Computed values

At the WC level, a neutral As self-interstitial in rhombohedral Al7NAs6 (R3) (calculated in a cell of 42 atoms) (remark: doubtful) shows a calculated widest gap near the Fermi level of 0.510 eV. At the r²SCAN+D3(BJ) level, the (10-10) surface of hexagonal ThIrAl (P-62m) (6.2 Å thick film) shows a density of states within about 0.2 eV of the Fermi level of 0.669 states/eV per atom. According to PET-OMat-S (machine-learned potential), a neutral Se vacancy (site 4 of 8) in monoclinic NbWMo2Se8 (Cm) (supercell size: 24 atoms, reference: pure elements) (remark: doubtful: it includes the strain energy of another functional's geometry) has a defect formation energy of 3.06 eV. At the DFT (r2SCAN) level, tetragonal Ti2V2N (P4/mmm) shows a volume of 13.2 Å³/atom. At the r²SCAN+SOC level, tetragonal Sc2Te (I4/mmm) shows a density of states within about 0.4 eV of the Fermi level of 0.854 states/eV per atom. Experimentally, ZnTiO3 (R-3) has a band gap of 3.1 eV. According to DFT (LDA), ilmenite-type ZnTiO3 (R-3) has a calculated widest gap near the Fermi level of 3.050 eV and a calculated gap between filled and empty levels of 3.050 eV. At the DFT (PBEsol) level, tetragonal Sr2Pd5P2 (P4/mmm) shows a density of states within about 0.4 eV of the Fermi level of 0.371 states/eV per atom. According to DFT (r2SCAN), the (11-20) surface of trigonal AuCu5Sn6 (P-31m) (3.6 Å thick film) (remark: doubtful) has a density of states within about 0.2 eV of the Fermi level of 0.450 states/eV per atom. At the DFT (PBEsol) level, the (110) surface of monoclinic Ge4C (C2/m) (3.6 Å thick film) shows a mean distance to the nearest neighbour of 2.037 Å, a distance between the film's outermost nuclei of 2.630 Å and a shortest distance between two atoms of 1.932 Å. Experimentally, undoped GeSe (orthorhombic, Pnma) has a band gap of 1.16 eV. According to rVV10, Nb on the Ge site in alpha-GeSe (Pnma) (6.25% Nb substitution) (remark: doubtful) has a calculated widest gap near the Fermi level of 0.273 eV. At the r²SCAN+SOC level, orthorhombic WSi2C3 (Imm2) shows a density of states within about 0.2 eV of the Fermi level of 0.363 states/eV per atom. At the DFT (r2SCAN) level, the (110) surface of tetragonal Ru4AuAl5 (P4/mmm) (6.4 Å thick film) shows a surface energy of 2.08 J/m2.